DFT results

When HfTi$_2$O$_6$ (hafnium titanium oxide) (Cm) is calculated with DFT-r2SCAN, the lattice parameter along the a axis is 14.48 Å, the lattice parameter b is 3.065 Å, the lattice constant c is 4.756 Å, the ρ$_{calc}$ is 5.827 g/cm³, the ⟨d$_{NN}$⟩ is 1.962 Å and the interaxial angle β in the conventional cell is 91.89 deg.

We ran DFT-r2SCAN on SrBrI (P4/nmm) and found that its lattice parameter along the a axis is 5.026 Å, its lattice constant c is 8.349 Å, its ρ$_{calc}$ is 4.637 g/cm³, its ⟨d$_{NN}$⟩ is 3.223 Å and its mean interatomic distance between strontium and its 9 nearest neighbouring atoms is 3.438 Å.